Calculated properties

crystal	symmetry	system	theory	remark	imaginary refractive index (193 nm)
LaNa3Se3	No. 148	-	PBEsol	-	1.909
PbRhO3	No. 194	at the lattice parameters of BaRhO3	r²SCAN	doubtful	1.982
NaBaP	No. 216	-	PBEsol	-	1.583
CuPdCo2O4	No. 10	-	PBEsol	doubtful: two programs disagree under PBEsol	1.894
Au8Al	C2/m	-	PBEsol	-	1.516
C6H12N2S4	No. 2	-	rVV10	-	0.647
GeCO4	No. 82	-	optB88-vdW	-	0.747
MgCd2HgS4	No. 121	-	PBEsol	-	1.517
NaZrPO5	No. 15	+3.6% biaxial strain parallel to (001)	PBEsol	doubtful	0.663
GeO2	No. 40	-	PBEsol	doubtful: two programs disagree under PBEsol	0.654
KBaHgSb	F-43m	-	r²SCAN	doubtful: two programs disagree under PBEsol	2.072
BaAgAlF6	No. 149	-	PBEsol	-	0.280
CuAlS2	No. 31	-	HSE06	doubtful	0.856
Nb2O5	No. 62	-	PBEsol	doubtful	1.210
MgVO3	Cmcm	-	r²SCAN	doubtful: two programs disagree under PBEsol	0.898
SrTaNO2	No. 26	+2% axial strain in the [010] direction	r²SCAN	doubtful: two programs disagree under PBEsol	1.339